Calculated properties

Formula  Symmetry  Case  Theory  Remark  Work function φ [eV]  lab value
(100) Al2NiCo surface  P2_1, No. 4  13.7 Å slab  PW91  -  4.6  -
(001) tetragonal lanthanum carbide surface  -  9.8 Å slab  DFT-LDA  -  4.4  -
PdNiSi2  Pmn21  (010) surface, 10.7 Å film  WC  -  4.7  -
(11-20) Al2Tl2AuCo surface  R-3m, No. 166  6.3 Å slab  GGA-PBE  -  4.1  -
(001) FeCrAs surface  P4/nmm, No. 129  11.7 Å slab  GGA-PBEsol  doubtful  3.9  -
BiNaAsBr  R3m, No. 160  free-standing 2D crystal, 2-layer slab  HSEsol  doubtful: the step to a band edge, which was taken from another method's bands, may not hold here  3.3  -
CoAl (cobalt monoaluminide)  C2/m, No. 12  (001) surface plane, 3.9 Å slab  GGA-PBEsol  -  4.4  -
(010) Ti2SiGe surface  C2/m, No. 12  5.4 Å slab  GGA-PBEsol  -  4.1  -
In  P63/mmc  (0001) surface, 8.3 Å film  r²SCAN+rVV10  -  4.0  In (I4/mmm): work function = 4.1 eV (approximate)
(110) ZnNi2Fe surface  Pmmm, No. 47  6.1 Å slab  GGA-PBE  -  4.5  -
(010) NiPtGe2 surface  P2_1/m, No. 11  3.6 Å slab  GGA-PBE  -  4.8  -
NiSi (nickel monosilicide)  Pmmn, No. 59  (001) surface plane, 14.0 Å slab  GGA-PBEsol  -  4.6  NiSi (Pnma): work function = 4.84 eV (approximate value)
(100) Cu2Sb-type manganese aluminum germanide surface  P4/nmm, No. 129  7.7 Å slab  r²SCAN  doubtful  4.7  -
(101) FeZr2 surface  I4/mcm, No. 140  8.3 Å slab  r²SCAN  -  3.7  -
(11-20) RuMo surface  P-6m2, No. 187  5.5 Å slab  GGA-PBE  -  4.4  -
(100) NiPdGe2 surface  Pmn2_1, No. 31  3.5 Å slab  r²SCAN  -  5.0  -
(101) phi-In2Ag surface  -  8.9 Å slab  GGA-PBE  -  3.9  -
Ni2GeSi  -  (100)-oriented slab, thickness: approx. 9 Å  GGA-PBEsol  -  4.7  -
(110) fcc titanium surface  -  11.5 Å slab  GGA-PBEsol  -  3.4  Ti (P63/mmc): work function = 4.33 eV (approximate)
(100) FeB-type hafnium monosilicide surface  -  13.6 Å slab  r²SCAN  -  2.7  -
(11-20) NbTiC2 surface  R-3m, No. 166  6.2 Å slab  rSCAN  -  4.0  -
Pt2GeSi  -  (010) film, about 12 Å thick (on the ordered crystal's own axes), with Pb for the outermost Ge  GGA-PBEsol  -  4.2  -
(001) W3Ge2Si4 surface  C2/m, No. 12  18.0 Å slab  rSCAN  -  4.1  -
LiBe2PbGe  P4/nmm  (100) surface, 5.9 Å film  GGA-PBE  -  4.0  -
(11-20) NiAs-type chromium(II) telluride surface  -  4.0 Å slab  GGA-PBEsol  -  4.2  -
NbP  P-6m2  (11-20) surface, 4.9 Å film  PBEsol+SOC  -  4.4  -
(001) NiPtSiGe surface  P2_1, No. 4  14.1 Å slab  r²SCAN  -  4.9  -
Hf (hafnium metal)  -  (11-20)-oriented slab, thickness ≈ 10 Å, Zr substituted for the outermost Hf  GGA-PBEsol  -  3.1  -
GeBiSbSe4  -  sheet  GGA-PBEsol  doubtful  4.9  -
(010) NiCoMn2P2 surface  P2_1/m, No. 11  6.8 Å slab  GGA-PBEsol  -  4.7  -
L12 ZrIr3  Pm-3m  (111) surface, 4.6 Å film  GGA-PBEsol  -  4.7  -
(110) L10 FeNi surface  P4/mmm, No. 123  7.0 Å slab  r²SCAN  -  4.6  -